m-hafnia, (Zr_Hf + N_i) complex, charge +2, spin 1/2, about C1 symmetry, nucleus: Hf with 7 O at 2.02 to 2.24 Å and 1 N at 2.59 Å, 2.59 Å from the atom with the most spin by HSE06 hybrid DFT (remark: the isotropic part lacks core polarization) → isotropic ¹⁷⁷Hf hyperfine coupling a 11.3 MHz, axial ¹⁷⁷Hf hyperfine coupling b (A∥ = a + 2b) 0.84 MHz